First-principles data

Task: estimate the DFT (r2SCAN) result for an O atom (bonded to 1 Ga and 3 Zn; 2.61 Å from the defect) at interstitial H (charge +1; as a hydroxyl; nearest metals Zn at 2.4 Å, In at 2.7 Å, In at 2.7 Å, In at 2.8 Å and Zn at 2.9 Å) in amorphous InGaZnO_x (In/Ga/Zn molar ratio 2/1/2) (remark: not checked against measurements; a learned potential made the glass; without the cell's charged background, about 0.2 eV higher per unit of positive charge; with the core hole its sign may differ).
Answer: initial-state O 1s binding-energy shift (relative to its element's mean in the defect-free film) -0.27 eV and initial-state O 1s binding-energy shift (relative to the same atom without the defect) -0.14 eV

Task: estimate the harmonic transition-state theory on r²SCAN+rVV10//rev-vdW-DF2 result for H elimination from the amidinate complex Ir(Me-amd)(CO)2* to Ir(CH3NC(CH3)NCH2)(CO)2* + H* on the NH-covered (5.6 per nm²) (111) face of iridium (1.61 nm² cell, Me-amd: N,N'-dimethylacetamidinate) (remark: the same calculation in rev-vdW-DF2 missed its lab check on clean surfaces' barriers; the layer has a lower arrangement that the search missed; the layer rearranges into a higher form than its reference, and a lower one may exist; the search may have missed a lower arrangement of the layer; may be too fast, as any rise to the separated fragments isn't counted).
Answer: log10 of the forward rate constant in s⁻¹ (200 °C) 4.6, log10 of the forward rate constant in s⁻¹ (300 °C) 6.0, log10 of the forward rate constant in s⁻¹ (400 °C) 7.0 and log10 of the reaction probability per collision from the gas (300 °C, if the layer doesn't block it) 0.0

Q: What does rev-vdW-DF2 give for the band of the symmetric C-H stretch of CH3 bonded to Ge (one mode per cell) at the reacting site after the step GeH3CH3(g) → GeH2CH3* + H* (at the two atoms of one dimer (bare Si and bare Si)) on clean (2 × 1) Si(001) surface (2.4 nm² cell) (remark: the product may have lower forms)?
A: The mean length of the stretching bonds is 1.101 Å.

Task: estimate the HSE06+D3(BJ) result for an S vacancy in the near-interface region of amorphous HfO2 on a single MoS2 layer (1.5 Å into the monolayer MoS2 from interface 2, total charge +1, reaction: H in the S vacancy → the vacancy + H on a nearby anion) (remark: one path at one site in one model; the products have a lower arrangement; not checked against measurements).
Answer: reverse barrier 2.52 eV and reaction energy (final less initial state) -0.81 eV

Task: estimate the HSE06-D3(BJ)//r²SCAN+rVV10 with a ωB97M-V cluster correction result for the reaction O-SiCl3* + H2O + pyridine → O-SiCl2(OH)* + pyridine·HCl (co-reactant's ligand exchange; following O-H* + SiCl4 → O-SiCl3* + HCl; the grafted Si is bonded to one O of the surface) on α-cristobalite SiO2(101) surface with 4.9 single silanol groups/nm² (1.63 nm² cell) (remark: r2SCAN+rVV10 missed its lab check on barriers; a higher saddle may lie on the way; the saddle covers only a later part of the step; the saddle covers only part of the step).
Answer: reverse barrier (from the adsorbed products) 0.65 eV

Q: What does r²SCAN-D4//ωB97X-D3(BJ) give for the prereaction complex for the ligand exchange W(CH3)6(g) + Zn(C2H5)2(g) → W(C2H5)(CH3)5(g) + Zn(C2H5)(CH3)(g) (singlet) (remark: not checked against measurements)?
A: The enthalpy at 298 K relative to the separated reactants is -16.0 kJ/mol.

Task: estimate the binary-encounter-Bethe (BEB) theory on G0W0 levels//ωB97X-D3(BJ) result for gaseous FeH(CO) (name: carbonylhydridoiron) (remark: not checked against measurements).
Answer: peak total electron-impact ionization cross section 7.73 Å² and electron energy at the peak of the ionization cross section 90 eV

Q: What does r²SCAN with HSE06 band edges give for gold replacing boron in c-BN (remark: not converged with the cell's size; spin-orbit coupling matters here, and is left out; less sure for a partly filled d or f shell; the host's gap may be too narrow)?
A: The transition level above valence band (-1/-2) is 3.90 eV and the transition level below conduction band (-1/-2) is 1.89 eV.

Q: What does PBE0-D3(BJ)//ωB97X-D3(BJ) give for the gas-phase dissociative ionization e⁻ + GaCl2(hmds) → GaCl(hmds) + Cl⁺ + 2 e⁻ (hmds: bis(trimethylsilyl)amido) (remark: not checked against measurements)?
A: The thermochemical threshold energy at 0 K is 17.24 eV.

Q: What does RPBE give for Re at the coincidence interface of Mo(110) with N-terminated wurtzite AlN(000-1) (one solute atom per 0.84 nm², matched at 6:5 surface cells, rotated by 19.5°, AlN strained by 1.4% and -0.6%) (remark: not checked against measurements; an idealized interface, with no sites tried inside the AlN)?
A: The segregation energy from a substitutional site in bulk Mo (negative if bound) (most stable site) is -0.07 eV.

Task: estimate the DFT (r2SCAN) result for La impurity in cubic W [Pm-3n, no. 223] (remark: this method missed its lab check on differences between solutes).
Answer: equilibrium activation energy of diffusion by vacancies, from its most stable site 5.33 eV

Q: What does r²SCAN-D4/SMD//B3LYP-D4 give for the aqueous cleavage of the Si-O bond of Si(OH)2F-OSiH3 (a cluster model of SiO2) by HF2⁻ (6 further explicit waters, etchant at 1 mol/L, an alternative to the lowest path found, associative path) (remark: this method missed its lab check)?
A: The Gibbs energy barrier at 25 °C (largest rise from the reactants or any minimum reached first) is 35.7 kJ/mol.

Q: What does DFT (PBEsol) give for Y on Ta's site at the 1/2⟨111⟩ edge dislocation in Ta [Im-3m] (Burgers vector 1/2⟨111⟩, line along ⟨112⟩, glide plane (110), one defect per 8.0 Å of line) (remark: the same calculation in r2SCAN missed its lab check)?
A: The binding energy to the dislocation (positive if they attract) is 1.23 eV.

Q: What does DFT (LDA) give for an antiparallel bilayer of GaSe-type AlSe on PtSe2 sliding from AbC AccA to AbC BaaB stacking (sites lettered from the bottom, anions in capitals, strained to a common lattice) (remark: not checked against measurements)?
A: The peak interlayer shear stress (out of AbC BaaB stacking) is 381 MPa.

Task: estimate the r²SCAN with a full core hole result for an O atom (neighbours Ga at 1.90 Å (which has 4 O), Zn at 2.00 Å (4 O), Zn at 2.08 Å (4 O), In at 2.45 Å (6 O), Zn at 2.50 Å (5 O)) in amorphous In-Ga-Zn oxide (In:Ga:Zn = 2:1:3) (defect-free, quenched sample 4, 1 eV broadening, energy scale calibrated to ZnO's measured peak) (remark: not checked against measurements; a learned potential made the glass).
Answer: peak cross-section of the O K-edge absorption (1st of 2 peaks) 1.43 Mb and peak cross-section of the O K-edge absorption (2nd of 2 peaks) 0.91 Mb

Task: estimate the r²SCAN ΔSCF result for an O atom (neighbours Ga at 1.81 Å (which has 4 O), Zn at 1.88 Å (4 O), In at 2.10 Å (5 O); 3.72 Å from the defect) at an O vacancy with one H 3.6 Å away (charge -1; as H on metal; the missing O was bonded to 2 In and 1 Zn; the metals nearest to the vacant site are Zn at 1.4 Å, Ga at 1.5 Å, In at 2.4 Å, Zn at 2.9 Å and Zn at 3.5 Å) in amorphous InGaZnO4 cooled from the melt at 3 K/ps (remark: not checked against measurements; a learned potential made the glass; metals trap two of the electrons, and in HSE06 such forms are almost never as stable as charge +1; without the cell's charged background, about 0.2 eV higher per unit of positive charge).
Answer: core-level O 1s binding-energy shift (relative to its element's mean in the defect-free film) -0.57 eV